Computed values

Within PBE0, CsRbSnBr$_{3}$I$_{3}$ (space group C2, No. 5) (remark: doubtful: it includes the strain energy of another functional's geometry) is found to have a mixing enthalpy with respect to Fmm2 Cs$_{2}$SnBr$_{3}$I$_{3}$ and Fmm2 Rb$_{2}$SnBr$_{3}$I$_{3}$ of 0.749 meV per atom.